Calculated properties

monoclinic ZrO2 (P21/c), N on O's site next to Si on Zr's site, charge 0, spin 1/2, on the O site with 4 Zr at a mean 2.21 Å, about C1 symmetry, nucleus: Zr with 6 O at 2.00 to 2.27 Å and 1 N at 2.86 Å, 2.86 Å from the atom with the most spin / DD-PBE0 on HSE06 geometries (remark: this charge is never the stable one) / CQ(⁹¹Zr) -55.0 MHz / ∫(ρ↑ − ρ↓) dV over the atom's Voronoi cell 0.004 electrons
zircon-type ZrSiO4, F substitutional on O next to H at an interstitial site, charge -1, spin 1/2, about C1 symmetry, nucleus: Zr with 7 O at 2.19 to 2.35 Å and 1 F at 2.30 Å, with the most spin / PBEsol on HSE06 geometries (remark: not checked against measurements) / CQ(⁹¹Zr) -32.9 MHz
HfZrO4 (HZO) (Pc), Mg substitutional on Hf next to H at an interstitial site, polar orthorhombic phase, Hf and Zr in alternate (001) planes, charge 0, spin 1/2, about C1 symmetry, nucleus: Zr with 7 O at 2.02 to 2.28 Å, 2.27 Å from the atom with the most spin / hybrid DFT (HSE06) (remark: this charge is never the stable one) / CQ(⁹¹Zr) -34.9 MHz / η 0.52 / ∫(ρ↑ − ρ↓) dV over the atom's Voronoi cell -0.010 electrons / s contribution to the site's PAW-sphere spin magnetisation -0.002 electrons / d-orbital spin population in the atom's PAW sphere -0.008 electrons
cubic yttrium oxide, Hf substitutional on Y next to a Zr substitutional on Y, charge +1, spin 1/2, on the Y site with 6 O at a mean 2.28 Å and the Y site with 6 O at a mean 2.28 Å, about C1 symmetry, nucleus: Zr with 6 O at 2.11 to 2.26 Å, part of the defect and with the most spin / hybrid DFT (HSE06) (remark: not checked against measurements) / CQ(⁹¹Zr) -26.5 MHz / η 0.68
alpha-alumina, C substitutional on O next to a Zr substitutional on Al, charge 0, spin 1/2, about C1 symmetry, nucleus: Zr with 5 O at 2.00 to 2.18 Å and 1 C at 2.04 Å, part of the defect, 2.04 Å from the atom with the most spin / PBEsol on HSE06 geometries / CQ(⁹¹Zr) 18.6 MHz / ∫(ρ↑ − ρ↓) dV over the atom's Voronoi cell 0.081 electrons